Task: estimate the HSE result for the N_O defect in amorphous InGaZnO$_{4}$ with a low mass density of 4.75 g cm⁻³ (on a threefold-coordinated O site with Ga (1.83, 1.85 Å) and Zn (1.90 Å) neighbors in the pristine host) (remark: a learned potential made the glass; not checked against measurements, and a related check on crystals missed; one site in one model).
Answer: reaction energy ΔE for V_O (charge 0) + ½N$_{2}$ → filled site (charge -1) with E$_{F}$ at the conduction band minimum (negative if favourable) 0.66 eV and reaction energy ΔE for V_O (charge +2) + ½N$_{2}$ → filled site (charge -1) with E$_{F}$ at the conduction band minimum (negative if favourable) -0.10 eV

Q: What does DD-PBE0 give for Cl on O's site in amorphous In-Ga oxide (In:Ga = 1:1) (at an O site originally bonded to Ga at 1.84 Å, Ga at 1.86 Å, In at 2.08 Å) (remark: a learned potential made the glass; not checked against measurements; one site in one model; includes a lasting rearrangement of the glass)?
A: The reaction energy ΔE for V_O (charge 0) + ½Cl$_{2}$ → filled site (charge +1) with E$_{F}$ at the conduction band minimum (negative if favourable) is -1.46 eV and the reaction energy ΔE for V_O (charge +2) + ½Cl$_{2}$ → filled site (charge +1) with E$_{F}$ at the conduction band minimum (negative if favourable) is -1.42 eV.